Calculated properties

| Crystal | Symmetry | Case | Method | Remark | Result |
|---|---|---|---|---|---|
| rhombohedral LiTi2(PO4)3 | - | n-type conduction | HSE06 with spin–orbit coupling | The electrons are so heavy that they may hop rather than move in bands, which the calculation assumes | thermoelectric power (TEP) at 300 K with doping of 1e+18 per cubic centimetre -759 μV K⁻¹; thermoelectric power (TEP) at 300 K with doping of 1e+19 per cubic centimetre -561 μV K⁻¹; thermoelectric power (TEP) at 300 K with doping of 1e+20 per cubic centimetre -362 μV K⁻¹; thermoelectric power (TEP) at 300 K with doping of 1e+21 per cubic centimetre -160 μV K⁻¹ |
| NH4Ga(NH3)F4 | C2/m | n-type conduction | r²SCAN with spin–orbit coupling | - | thermoelectric power (TEP) at 300 K with doping of 1e+18 per cubic centimetre -407 μV K⁻¹; thermoelectric power (TEP) at 300 K with doping of 1e+19 per cubic centimetre -216 μV K⁻¹; thermoelectric power (TEP) at 300 K with doping of 1e+20 per cubic centimetre -70 μV K⁻¹ |